At the DFT-r2SCAN level, an O atom (bonded to 2 Ga and 1 Zn; 2.68 Å from the defect) at interstitial H (charge -1; as H on metal; nearest metals Ga at 1.6 Å, Zn at 2.1 Å, Ga at 2.6 Å, Zn at 2.7 Å and Ga at 3.1 Å) in amorphous phase of In-Ga-Zn-O with 1:1:2 cation stoichiometry (remark: not checked against measurements; a learned potential made the glass; usually not the lowest form at this charge; without the cell's charged background, about 0.2 eV higher per unit of positive charge; with the core hole its sign may differ) shows an initial-state O 1s binding-energy shift (relative to its element's mean in the defect-free film) of -0.01 eV and an initial-state O 1s binding-energy shift (relative to the same atom without the defect) of -0.22 eV.